Simulation summary

a-SiO<sub>2</sub> terminated by OH at an areal density of 4.1 nm⁻², band of the rock of CH3 bonded to N (mixed with the rock of CH3 bonded to C; the higher in wavenumber of 2 such; 2 modes per cell) at the reacting site after the step O-H* + O-Hf(NEtMe)3* → (O)2Hf(NEtMe)2* + HNEtMe (earlier: Hf(NEtMe)4 binds at O-H and loses NEtMe as HNEtMe), cell area 1.5 nm² by r2SCAN+rVV10 (remark: one small patch, and a learned potential made the glass; the product may have lower forms) => relative contribution of the named vibration to the band 31 %
Si(001)-2×1 surface without adsorbates, band of the Si-Si stretch of SiH2 bonded to two Si (mixed with the motion of the slab's own bonds; the lower in wavenumber of 2 such; one mode per cell) at the reacting site after the step SiH2(g) → SiH2* (at the two atoms of one dimer (bare Si and bare Si)), cell area 2.4 nm² by r2SCAN+rVV10 (remark: the product may have lower forms; less sure, as it couples to atoms that were held) => relative contribution of the named vibration to the band 66 %